First-principles data

formula & system & theory & remark & energy to remove a neutral O atom to infinity without relaxation [eV] \\
\hline
fluorinated ($\bar{1}$11) surface of monoclinic HfO$_2$ with 18.3 fluorine atoms per square nanometer & recoil ejection of O from the surface, O bonded to 4 Hf atoms of the slab and 2.94 Å lower than the highest atom, initial velocity along the outward normal, 1.31 nm² supercell, T = 0 K & r²SCAN+rVV10 on r²SCAN geometries & not checked against measurements & 9.76 \\